Calculations on an Ag dopant on a Zn site (Ag_Zn) in orthorhombic ZnGeN2 (1/8 substitution) with r²SCAN yield an a-axis length of 5.442 Å, a lattice constant b of 6.507 Å, a lattice parameter c of 5.216 Å, a ⟨d⟩ from the doped site to its 4 NNs of 2.221 Å and a change in cell volume per atom of 1.741 %.
Calculations on an I dopant on a S site (I_S) (site 2 of 3) in As2S5 (C2/c) (1/20 substitution) with LDA (remark: doubtful: it includes the strain energy of another functional's geometry) yield a substitution energy of 0.22 eV.
Calculations on neutral interstitial Li (Li_i) in Al4As3Sb (P3m1) (pure-element reservoirs, 64-atom supercell) with PBEsol yield a ΔE_f of 0.24 eV.
Calculations on a neutral native Ba interstitial (Ba_i) in BaLaTe2 (R3m) (28-site supercell) with r²SCAN yield an electronic density of states near the Fermi level (within about 0.4 eV) of 0.564 states/eV per atom.
Calculations on a Mo dopant on a Nb site (Mo_Nb) in NbAsTe (C2/m) (1/10 substitution) with PET-MAD-S 1.6 (machine-learned potential) yield a substitution energy of 1.45 eV.
Calculations on La2PtSi2 (C2/m) with rVV10 yield an electronic density of states near the Fermi level (within about 0.4 eV) of 0.663 states/eV per atom.
With Hartree-Fock, we obtain for GdSF (P4/nmm) a highest spin moment of any atom of 7.027 μB.
With PBEsol+U, we obtain for a neutral O vacancy in UOF4 (R3m) (36-atom cell) a M_tot per cell of 2 μB and a highest spin moment of any atom of 1.074 μB.
With r²SCAN+rVV10, we obtain for Mo substituting for P in monazite-type BiPO4 (P21/c) (1 in 4) (remark: doubtful: the result may have an error that comes from the set-up or the analysis) a highest spin moment of any atom of 0.486 μB.
Calculations on In3SnBi (C2/m) with HSE06 yield a theoretical VBM–CBM gap of 0.00 eV.
Calculations on a neutral Y monovacancy (V_Y) (10-fold site) in Y4CSn2 (I4/mmm) (35-site supercell) with HSE06 yield a theoretical E_gap (HOMO-LUMO) of 0.000 eV.
With HSE06, we obtain for a (110) slab of Zr3NbPd2 (thickness ≈ 10 Å, indexed as {110} in the underlying cubic cell, Pt substituted for the outermost Pd) a work function of 3.97 eV.
Calculations on a Cu dopant on a Zn site (Cu_Zn) (next to 2 Zn) in Sr3Zn3Ga (P-1) (1/12 substitution) with PBEsol yield an electronic density of states near the Fermi level (within about 0.4 eV) of 0.685 states/eV per atom.
With PBEsol, we obtain for a (0001) slab of Ir4Co (thickness ≈ 11 Å, indexed as {111} in the underlying cubic cell, Rh substituted for the outermost Ir) a work function of 5.24 eV.
Calculations on MnFe2Co (P-6m2) with r²SCAN (remark: doubtful) yield an atomic volume of 12.4 Å³ per atom.
Calculations on neutral antisite Al on the Ni sublattice (Al_Ni) (13-fold site) in RuPtNi2Al2 (P4mm) (24-site supercell) with AM05 yield an electronic density of states near the Fermi level (within about 0.4 eV) of 0.772 states/eV per atom.
With HSE06, we obtain for neutral antisite Cd on the Zn sublattice (Cd_Zn) (site 4 of 4) in Mg3CdZn4S8 (P3m1) (64-site supercell) a theoretical width of the largest electronic gap close to E_F of 2.894 eV and a theoretical E_gap (HOMO-LUMO) of 2.894 eV.
With r²SCAN, we obtain for Ge substituting for Sb in Ti2PSb (P63/mmc) (1 in 8) an a-axis length of 3.626 Å, a lattice parameter c of 12.52 Å, a ⟨d⟩ from the doped site to its 6 NNs of 2.715 Å and a change in cell volume per atom of -1.093 %.
Calculations on a Zr dopant on a Ca site (Zr_Ca) in CaC6 (P63/mmc) (1/8 substitution) with r²SCAN yield an electronic density of states near the Fermi level (within about 0.4 eV) of 0.176 states/eV per atom.
With r²SCAN, we obtain for Ag2In (P-62m) (remark: doubtful: the k-mesh, or the interpolation on it, may be too coarse) an electronic density of states near the Fermi level (within about 0.4 eV) of 0.269 states/eV per atom.
With HSE06, we obtain for a (101)-oriented surface of Hf4SnGe (P4/mcc) (4.2 Å thick film) a theoretical VBM–CBM gap of 0.00 eV.
Calculations on a (100)-oriented surface of ZrAu3 (Pmmn) (12.0 Å thick film) with r²SCAN+SOC yield an electronic density of states near the Fermi level (within about 0.2 eV) of 0.572 states/eV per atom.
With PBEsol, we obtain for a neutral Pd vacancy in LaPd3S4 (Pm-3n) (32-atom cell) a theoretical E_gap (HOMO-LUMO) of 0.000 eV.
With optB86b-vdW, we obtain for HfSnSe4 (P-1) an electronic density of states near the Fermi level (within about 0.4 eV) of 0.307 states/eV per atom.